W(100) without adsorbates, one impact of a neutral 8 eV He atom, 0° off-normal, 0 K slab, initial line of flight 1.87 and 1.94 Å from two W atoms of the top layer, depth z positive into the slab from the outermost host atom
functional: r2SCAN molecular dynamics
remark: one trajectory, not a mean
total kinetic energy of the slab atoms after 0.7 fs: 0.00 eV
total kinetic energy of the slab atoms after 4 fs: 0.00 eV
total kinetic energy of the slab atoms after 7.4 fs: 0.00 eV
total kinetic energy of the slab atoms after 11 fs: 0.00 eV
total kinetic energy of the slab atoms after 15.1 fs: 0.01 eV
total kinetic energy of the slab atoms after 21.1 fs: 0.16 eV

(100)-oriented Si slab with a 2×1 reconstruction and every dimer atom singly terminated by Br, one impact of a neutral 15 eV Ar atom, incident along the normal, on a line that passes 0.93 Å from Br 2.1 Å above the top and 0.70 Å from Si at the top, slab at 0 K, depths below the host's highest atom, negative above it
functional: r2SCAN molecular dynamics
remark: one trajectory, not a mean
total kinetic energy of the slab atoms after 1.3 fs: 0.00 eV
total kinetic energy of the slab atoms after 8.9 fs: 0.00 eV
total kinetic energy of the slab atoms after 16.6 fs: 0.01 eV
total kinetic energy of the slab atoms after 24.8 fs: 0.21 eV
total kinetic energy of the slab atoms after 33.1 fs: 2.55 eV
total kinetic energy of the slab atoms after 37.8 fs: 5.06 eV